Computed values

CuCo (space group No. 164) by LDA (remark: doubtful: it includes the strain energy of another functional's geometry) → heat of formation 0.10 eV per atom
ordered GaSb0.5As0.5 (space group No. 115), 2/2 SL by PBEsol (remark: doubtful) → Debye temperature ΘD from the average sound velocity 254.2 K
ordered NiP0.5As0.5 (space group No. 187) by PBEsol → lattice parameter along the a axis 3.495 angstrom, c-axis length 4.907 angstrom, crystallographic density Dx 7.145 g/cm³, average nearest-neighbor distance ⟨dNN⟩ 2.351 angstrom, mean P–neighbor distance (6 nearest neighbors) 2.340 angstrom
InS, two-dimensional structure by PBE+D3(BJ) → IP 6.41 eV
AuTi (space group No. 164), 4/4 SL by LDA → N(E) within ~0.4 eV of EF 0.891 states/eV per atom
TaS2, two-dimensional structure, bilayer, 0° twist, S atop S by PBE → N(E) within ~0.2 eV of EF 0.488 states/eV per atom
AlGa3P2Sb2 (space group No. 8) by PET-OMat-S (machine-learned potential) → V/N 25.2 A^3/atom
ordered Sn0.5Ge0.5Se (space group No. 8) by PBE → V/N 26.0 A^3/atom
AlGaIn2As4 (space group No. 25) by PET-MAD-S 1.6 (machine-learned potential) → V/N 25.5 A^3/atom
ScTlSeS (space group P21/m), 2 + 2 superlattice by PET-OMat-S (machine-learned potential) → Hill-averaged shear modulus GH 25.26 GPa, VRH Young's modulus 63.94 GPa, VRH Poisson's ratio 0.266, polycrystalline P-wave velocity 3.644 km/s, vt (polycrystal) 2.059 km/s, Debye temperature ΘD from the average sound velocity 232.8 K
ordered AlAs0.5P0.5 (space group No. 160), 1/1 SL by r2SCAN → V/N 21.6 A^3/atom
GaInPAs (space group No. 25), 1/1 SL by PBEsol+D3(BJ) → harmonic mean of the directional hole effective masses 0.088 m_0, Hill-averaged shear modulus GH 37.05 GPa, VRH Young's modulus 94.89 GPa, VRH Poisson's ratio 0.281, Vickers hardness (empirical model) 5.595 GPa, polycrystalline P-wave velocity 4.895 km/s
SiGe (space group I-4m2), 3 + 3 superlattice by Tersoff (force field) → V/N 21.3 A^3/atom
FeScBi2O6 (space group No. 146), 1/1 SL by LDA → heat of formation -1.96 eV per atom
CrSe2, two-dimensional structure, 2L, θ = 180°, Se atop Se by HSE06 → net magnetization 0.78 μB per atom
ordered InP0.5Sb0.5 (space group No. 160) by PBEsol → heat of formation -0.08 eV per atom
SnGe3TeSe2S (space group Pm), 3 + 3 superlattice by SCAN (remark: doubtful: it includes the strain energy of another functional's geometry) → heat of formation -0.18 eV per atom
SnGeSeS (space group No. 6), 2/2 SL by LDA → harmonic mean of the directional hole effective masses 0.330 m_0
SnTiS4 (space group No. 156) by PBE+D3(BJ) → lattice parameter along the a axis 3.530 angstrom, c-axis length 11.48 angstrom, crystallographic density Dx 3.953 g/cm³, average nearest-neighbor distance ⟨dNN⟩ 2.497 angstrom, mean S–neighbor distance (3 nearest neighbors) 2.497 angstrom
Nb2TaHfC4 (space group No. 187), 1/1 SL by MACE-MPA-0 (machine-learned potential) → C44 108.7 GPa
Sn2RbCsBr6 (space group No. 123), 2/2 SL by PBE → V/N 40.9 A^3/atom
TiHfCN (space group No. 156) by PBEsol → N(E) within ~0.4 eV of EF 0.373 states/eV per atom
TaW2 (space group Fmmm) by vdW-DF-C09 → N(E) within ~0.4 eV of EF 0.477 states/eV per atom
Al2ScLaO6 (space group No. 123), 1/1 SL by PBEsol → harmonic mean of the directional hole effective masses 0.816 m_0, Hill-averaged shear modulus GH 127.6 GPa, VRH Young's modulus 318.8 GPa, VRH Poisson's ratio 0.249, polycrystalline P-wave velocity 8.331 km/s, vt (polycrystal) 4.816 km/s